Simulation summary

ωB97M-V/SMD//B3LYP-D4 run on the aqueous cleavage of the Si-O bond of Si(CH3)-O at a corner of the cage Si4O6, whose other corners bear H (a cluster model of a low-k organosilicate) by acid hydrolysis with H3O⁺, 3 further explicit waters, etchant at 1 mol/L, direct path with no adduct (remark: this method missed its lab check; the change with temperature is unreliable; probably too high, as the hydronium must stay beside the bond) finished: largest free energy barrier at 80 °C measured from the reactants or any preceding minimum = 88.7 kJ mol⁻¹, log10 of the per-bond transition state theory rate in s⁻¹ at 80 °C in 1 M etchant = -0.3, largest free energy barrier at 160 °C measured from the reactants or any preceding minimum = 102.8 kJ mol⁻¹, log10 of the per-bond transition state theory rate in s⁻¹ at 160 °C in 1 M etchant = 0.6